Q: What does r²SCAN give for trigonal TaNbWC$_3$ [P3m1]?
A: The cell parameter a is 3.139 angstrom, the c is 7.679 angstrom, the mass density is 12.51 g/cm³ and the mean nearest-neighbour distance is 2.207 angstrom.

Task: estimate the GGA-PBEsol result for monoclinic Si$_2$CGe [Cm] (+1.2% equibiaxial strain in (010)).
Answer: cell parameter a 18.76 angstrom, b-axis lattice constant 3.335 angstrom, c 6.067 angstrom, mass density 3.901 g/cm³, mean nearest-neighbour distance 2.052 angstrom and shortest C nearest-neighbour distance 1.892 angstrom

Task: estimate the PBE+D3(BJ) result for monoclinic As$_2$Te$_3$ [C2/m] (+0.8% axial strain in the [100] direction).
Answer: cell parameter a 14.19 angstrom, b-axis lattice constant 4.030 angstrom, c 9.707 angstrom, mass density 6.409 g/cm³, mean nearest-neighbour distance 2.746 angstrom and shortest Te nearest-neighbour distance 2.682 angstrom
Measurements on As2Te3 (C2/m) find a = 14.4 Å (300 K, on the paper's own axes). Measurements on unstrained As2Te3 (C2/m) find a density of 6 g/cm³ (300 K).

Q: What does GGA-PBEsol give for V6GaSn [Pm-3] (spins ferromagnetic)?
A: The cell parameter a is 4.814 angstrom, the mass density is 7.353 g/cm³ and the mean nearest-neighbour distance is 2.385 angstrom.

Task: estimate the rev-vdW-DF2 result for trigonal ordered MoSe$_{0.5}$S$_{1.5}$ [P3m1] (+1.6% equibiaxial strain in (0001)).
Answer: cell parameter a 3.251 angstrom, c 12.41 angstrom, mass density 5.366 g/cm³, mean nearest-neighbour distance 2.444 angstrom, shortest Mo nearest-neighbour distance 2.420 angstrom and largest Mo–ligand distance in the first coordination shell 2.537 angstrom

Q: What does GGA-PBE give for a 2D sheet of CdO?
A: The cell parameter a is 3.232 angstrom, the mean nearest-neighbour distance is 2.286 angstrom and the vertical height h between the lowest and highest atoms is 2.474 angstrom.

Task: estimate the GGA-PBE result for cubic Ni$_3$Al [Fm$\bar{3}$m].
Answer: cell parameter a 5.671 angstrom, mass density 7.397 g/cm³ and mean nearest-neighbour distance 2.455 angstrom
As measured, Ni3Al (Pm-3m) has a density of 7.5 g/cm³.

Task: estimate the GGA-PBE result for monoclinic CoAu$_2$Cu$_3$ [P2/m] (+0.5% equibiaxial strain in (001)).
Answer: cell parameter a 4.635 angstrom, b-axis lattice constant 2.740 angstrom, c 6.716 angstrom, mass density 12.70 g/cm³, mean nearest-neighbour distance 2.615 angstrom and shortest Cu nearest-neighbour distance 2.576 angstrom